DFT results

DFT (r2SCAN) gives CuZnGaF6 (space group P-31c) a ρ_calc of 4.83 g/cc.